Crystal; Space group; Functional; Volume per atom [A^3/atom]
cubic ZnHf3O; Pm-3m; DFT-r2SCAN; 16.6